Computed values

According to PBEsol, a (0 0 1)-oriented surface of NaCdAs (sodium cadmium arsenide) (Pnma) (8.0 Å film) has an ionization potential of 3.18 eV.
According to r2SCAN, a two-dimensional crystal of PtSn4S3Se7 (Cm) (2 layers) (remark: doubtful) has an ionization potential of 6.27 eV.
At the r2SCAN level, the (11-20) surface of KZnSb (P63/mmc) (4.5 Å film) shows an ionization potential of 3.80 eV.
At the N12 level, a (1 1 0)-oriented surface of Sc2CrF8 (scandium chromium fluoride) (C2/m) (10.2 Å film) shows an ionization potential of 5.51 eV.
At the HISS level, a (0 1 0)-oriented surface of MgCoAs (magnesium cobalt arsenide) (Pnma) (7.9 Å film) shows an ionization potential of 4.64 eV.
According to MS2, the (1 0 0) CaBa2B2S6 surface (C2/m) (5.0 Å film) has an ionization potential of 4.37 eV.
At the r²SCAN+rVV10 level, the (11-20) Cu2Ca2AsSb surface (P-6m2) (6.4 Å film) shows an ionization potential of 4.31 eV.
According to PBEsol, the (010) surface of BeHgZnTe3 (Imm2) (4.3 Å film) has an ionization potential of 4.98 eV.
According to HSE06, a (1 1 0)-oriented surface of BaSrSi (barium strontium silicide) (F-43m) (10.9 Å film) has an ionization potential of 2.76 eV.
According to HSEsol, the (11-20) surface of CaZrO3 (R3c) (5.6 Å film) has an ionization potential of 6.66 eV.
According to PBEsol, the (0 1 0) Ge4S2SeTe surface (P21/m) (7.8 Å film) has an ionization potential of 4.73 eV.
According to HISS, the (0 1 0) Zn4HgS3Te2 surface (Cm) (6.1 Å film) has an ionization potential of 6.37 eV.